| compound | symmetry | system | functional | result |
|---|---|---|---|---|
| Zn2Ge2Se3Te3 | Cm | on the lattice of Zn2Si2Se3Te3 | PBE+D3(BJ) | ⟨d<sub>NN</sub>⟩ 2.513 angstrom; mean Ge-site bond distance (CN = 5) 2.660 angstrom |
| AlPtRhFe | #47 | +3% axial strain along [010] at fixed cross-section | GGA-PBEsol | ⟨d<sub>NN</sub>⟩ 2.618 angstrom; minimum distance from Pt to its nearest neighbors 2.618 angstrom; largest Pt–ligand distance in the first coordination shell 2.868 angstrom |
| KNaPbN2 | P-4m2 | +1.5% uniaxial strain along [110], other dimensions held | GGA-PBE | ⟨d<sub>NN</sub>⟩ 2.476 angstrom; minimum distance from Pb to its nearest neighbors 2.364 angstrom; largest Pb–ligand distance in the first coordination shell 2.364 angstrom |
| AlTaCSi | #160 | in the ZrAlCSi lattice | GGA-PBE | ⟨d<sub>NN</sub>⟩ 2.317 angstrom; mean Ta-site bond distance (CN = 3) 2.278 angstrom |
| FeInLi<sub>2</sub>O<sub>4</sub> | #119 | shear strain of +1.2% between the [100] and [001] directions | LDA | ⟨d<sub>NN</sub>⟩ 2.000 angstrom; minimum distance from Li to its nearest neighbors 2.046 angstrom; largest Li–ligand distance in the first coordination shell 2.244 angstrom |
| CoScLiH<sub>5</sub> | #129 | +3% biaxial strain parallel to (001), zero out-of-plane strain | GGA-PBE | ⟨d<sub>NN</sub>⟩ 1.738 angstrom; minimum distance from Co to its nearest neighbors 1.559 angstrom; largest Co–ligand distance in the first coordination shell 1.581 angstrom |
| YbSi | #63 | +3% biaxial strain parallel to (100), zero out-of-plane strain | GGA-PBE | ⟨d<sub>NN</sub>⟩ 2.799 angstrom; minimum distance from Yb to its nearest neighbors 3.107 angstrom; largest Yb–ligand distance in the first coordination shell 3.993 angstrom |
| NbYO<sub>2</sub>Se<sub>2</sub> | #115 | in the YNbO<sub>2</sub>S<sub>2</sub> lattice | GGA-PBE | ⟨d<sub>NN</sub>⟩ 2.354 angstrom; mean Se-site bond distance (CN = 2) 2.362 angstrom |
| CdZnSSe | P3m1 | on the lattice of HgZnSSe | GGA-PBEsol | ⟨d<sub>NN</sub>⟩ 2.450 angstrom; mean Cd-site bond distance (CN = 4) 2.561 angstrom |
| HfNbTe4 | P2/m | on the lattice of HfVTe4 | rev-vdW-DF2 | ⟨d<sub>NN</sub>⟩ 2.829 angstrom; mean Nb-site bond distance (CN = 6) 2.822 angstrom |
| MnCl2 | R-3m | on the lattice of CoCl2 | rVV10 | ⟨d<sub>NN</sub>⟩ 2.514 angstrom; mean Mn-site bond distance (CN = 6) 2.514 angstrom |
| CoPt<sub>3</sub>GeSi<sub>3</sub> | #6 | in the Pt<sub>3</sub>PdGeSi<sub>3</sub> lattice | r²SCAN | ⟨d<sub>NN</sub>⟩ 2.383 angstrom; mean Co-site bond distance (CN = 10) 2.629 angstrom |